SnTaSe<sub>4</sub> (C2/m, monoclinic), 2D sheet, 1-layer-thick film by rVV10 (remark: doubtful) => WF 5.49 eV
AlGa<sub>5</sub>P<sub>3</sub>Sb<sub>3</sub> (Pmm2, orthorhombic), Ga<sub>Sb</sub> (q = 0) (site 3 of 3), calculated in a cell of 24 atoms by GGA-PBEsol => calculated E<sub>LUMO</sub> − E<sub>HOMO</sub> 0.000 eV
MoAl4 (I4/m), (100) surface, 6.5 Å film by HISS => DOS near E<sub>F</sub> (about ±0.2 eV) 0.343 states/eV per atom
WVNbTa, slab model of the (110) surface, thickness ≈ 11 Å by GGA-PBEsol => calculated energy gap 0.00 eV